Computed values

1. parallel bilayer of GaSe-type InTe in AbbA BccB stacking, stacking order: bottom → top, anions: uppercase: HSE06-D3(BJ) on r2SCAN+rVV10 geometries (remark: not checked against measurements) electrostatic potential step (vacuum above minus below) -31.3 mV
2. bilayer of ZrSSe (S-Zr-Se from the bottom) on SnS2 in AbC CaB stacking, stacking order: bottom → top, anions: uppercase, in-plane lattices: strained to match: rev-vdW-DF2 (remark: not checked against measurements) electrostatic potential step (vacuum above minus below) -141.4 mV